According to r2SCAN, a free-standing 1.64 nm diameter [100] nanowire of CoSi<sub>2</sub> (cobalt disilicide) in #225 (90 atoms per repeat, as Co30Si60) (remark: partly reconstructed from the ideal cut) has an electronic density of states at the Fermi energy, N(E<sub>F</sub>) of 0.388 states/(eV atom). At the r²SCAN on PBEsol geometries level, randomly placed P atoms on Si sites in NiSi<sub>2</sub> (nickel disilicide) in #225 (2.9 per 100 lattice sites, or 4% of the Si sites) shows an electronic density of states at the Fermi energy, N(E<sub>F</sub>) of 0.27 states/(eV atom). At the r2SCAN level, a free-standing 0.96 nm diameter [0001] nanowire of MoP (molybdenum phosphide) in #187 (16 atoms per repeat, as Mo8P8) (remark: magnetic here, unlike the bulk, perhaps spuriously; functionals differ widely on its moments) shows an electronic density of states at the Fermi energy, N(E<sub>F</sub>) of 0.320 states/(eV atom). According to r2SCAN, a free-standing 0.67 nm thick (111) film of Ir in Fm-3m (3 atomic layers, with 7.8 F atoms/nm² adsorbed in an ordered layer on the top face) has a DOS at E<sub>F</sub> per conductor atom of 0.987 states/(eV atom). According to RPBE on rescaled r²SCAN geometries, a free-standing 1.06 nm diameter [100] nanowire of Ag (silver) in #225 (21 atoms per repeat) has an electronic density of states at the Fermi energy, N(E<sub>F</sub>) of 0.321 states/(eV atom). According to LDA on PBEsol geometries, amorphous Cu80O20 (melt-quenched) (remark: a learned potential made the glass) has a Fermi-level density of states of 0.28 states/(eV atom). According to r²SCAN on PBEsol geometries, randomly placed Ni vacancies in NiAl (nickel monoaluminide) in #221 (11.8 per 100 lattice sites, or 24% of the Ni sites) has an electronic density of states at the Fermi energy, N(E<sub>F</sub>) of 0.36 states/(eV atom). According to r2SCAN, a free-standing 0.52 nm thick (100) film of NbAs (niobium arsenide) in #109 (3 atomic layers) (remark: magnetic here, unlike the bulk, perhaps spuriously) has an electronic density of states at the Fermi energy, N(E<sub>F</sub>) of 0.565 states/(eV atom). At the r2SCAN level, a free-standing 0.44 nm diameter [100] nanowire of W (tungsten) in #229 (3 atoms per repeat) (remark: magnetic here, unlike the bulk, perhaps spuriously) shows an electronic density of states at the Fermi energy, N(E<sub>F</sub>) of 0.405 states/(eV atom). According to RPBE on rescaled r²SCAN geometries, a free-standing 0.63 nm thick (110) film of RuAl (ruthenium aluminide) in #221 (3 atomic layers, with 7.9 H atoms/nm² adsorbed in an ordered layer on the top face) (remark: functionals differ widely on its moments) has a DOS at E<sub>F</sub> per conductor atom of 1.01 states/(eV atom). According to PBEsol on rescaled r²SCAN geometries, a free-standing 0.56 nm thick (100) film of PtSi (platinum silicide) in #62 (8 atomic layers, both faces Si-terminated and cut 0.96 Å above the next Pt layer) has an electronic density of states at the Fermi energy, N(E<sub>F</sub>) of 0.602 states/(eV atom). According to RPBE on rescaled r²SCAN geometries, a free-standing 0.63 nm diameter [110] nanowire of Cu in Fm-3m (7 atoms per repeat) has an electronic density of states at the Fermi energy, N(E<sub>F</sub>) of 0.477 states/(eV atom).